cubic ScPtSb(110) on top of monoclinic Cu2SiS3(010)
functional: r2SCAN+rVV10
work of interfacial separation: 1.08 J/m²
minimum interfacial distance: 2.38 angstrom
interface dipole: -1.01 eV

Ibam Ba2ZnBi2(011) on P21/m ZrSe3(001)
functional: r2SCAN+rVV10
work of interfacial separation: 0.986 J/m²
minimum interfacial distance: 2.63 angstrom
interface dipole: -1.28 eV

cubic NaF(100) on top of cubic MgS(100)
functional: r2SCAN+rVV10
work of interfacial separation: 0.318 J/m²
minimum interfacial distance: 2.08 angstrom
interface dipole: -2.17 eV

F-43m TiPtSn(110) on Pnma YAlO3(001)
functional: r2SCAN+rVV10
work of interfacial separation: 1.85 J/m²
minimum interfacial distance: 1.91 angstrom
interface dipole: 0.656 eV

I4/mmm ZrAl3(101) on R3m InGaZnO4(11-20)
functional: r2SCAN+rVV10
remark: this method failed a lab check: work of separation
work of interfacial separation: 2.34 J/m²

CuAl2-type AgIn2
functional: r²SCAN
total magnetic moment per atom: 0.0 μ_B/atom

cubic InSb(110)/orthorhombic BaB2Se6(001)
functional: r2SCAN+rVV10 with HSE06 band edges
valence-band offset (InSb minus BaB2Se6): 1.05 eV
conduction-band offset (InSb minus BaB2Se6): -1.45 eV

cubic PtAs2(100) on top of orthorhombic RuAs2(101)
functional: r2SCAN+rVV10
work of interfacial separation: 2.63 J/m²
minimum interfacial distance: 2.42 angstrom
interface dipole: 0.211 eV

rhombohedral BaTiO3(11-20)/cubic RbAu(110)
functional: r2SCAN+rVV10 with HSE06 band edges
valence-band offset (BaTiO3 minus RbAu): -3.08 eV
conduction-band offset (BaTiO3 minus RbAu): 0.410 eV

Ag(001) in contact with SnO2(100) (rutile structure)
functional: r2SCAN+rVV10 with HSE06 band edges
ΦBn: -0.713 eV
expt.: Ag on SnO2: Schottky barrier for electrons 0.65 eV (298 K, photoresponse)

rhombohedral NaHoS2(10-14)/cubic Co3O4(100)
functional: r2SCAN+rVV10 with HSE06 band edges
remark: 4f levels left out
valence-band offset (NaHoS2 minus Co3O4): 0.334 eV
conduction-band offset (NaHoS2 minus Co3O4): 0.243 eV

Pnnm OsAs2(010) on I-42d ZnCN2(110), fit 2
functional: r2SCAN+rVV10 with HSE06 band edges
valence-band offset (OsAs2 minus ZnCN2): 0.999 eV
conduction-band offset (OsAs2 minus ZnCN2): -2.67 eV

orthorhombic InBr(110)/cubic GaAs(110)
functional: r2SCAN+rVV10 with HSE06 band edges
valence-band offset (InBr minus GaAs): -0.449 eV
conduction-band offset (InBr minus GaAs): -0.449 eV

cubic Co3O4(110)/tetragonal Ga2AsP(100) [zincblende (110)]
functional: r2SCAN+rVV10 with HSE06 band edges
valence-band offset (Co3O4 minus Ga2AsP): -1.64 eV
conduction-band offset (Co3O4 minus Ga2AsP): -0.200 eV

P63/mmc K3Bi(0001) on Fm-3m Tl2PtCl6(111)
functional: r2SCAN+rVV10 with HSE06 band edges
valence-band offset (K3Bi minus Tl2PtCl6): 2.33 eV
conduction-band offset (K3Bi minus Tl2PtCl6): -0.0560 eV

Immm CsS(010) on I-42d CuInS2(101)
functional: r2SCAN+rVV10 with HSE06 band edges
valence-band offset (CsS minus CuInS2): -0.344 eV
conduction-band offset (CsS minus CuInS2): 1.17 eV